{"compound": "bare a-InGaZnO4", "system": "surface In atom (bonded to 4 O, and to O of the adsorbate; 1.1 Å below the adsorbate-free surface's top heavy atom) beside reacted HCOOH (split into CHO2 (on In and Zn) and H (on O)), adsorbate coverage of 0.86 per nm²", "method": "PBEsol ΔSCF on r2SCAN+rVV10 geometries", "remark": "its lab check passed, but had no case like this; one small patch, and a learned potential made the glass; other products may be lower", "core-level In 3d5/2 binding-energy shift (relative to the substrate's own line) [eV]": 0.48}